DFT results

amorphous phase of InGaZnO₄ (3 K/ps quench), O atom (bonded to 1 In, 1 Ga and 2 Zn; 2.81 Å from the defect) at interstitial H (charge +1; as a hydroxyl; nearest metals Zn at 2.5 Å, Zn at 2.6 Å, In at 2.7 Å, Zn at 2.9 Å and Zn at 3.0 Å) by HSE06 on r2SCAN geometries (remark: such values missed their lab check; a learned potential made the glass) -> quadrupole coupling C_Q of ¹⁷O -2.21 MHz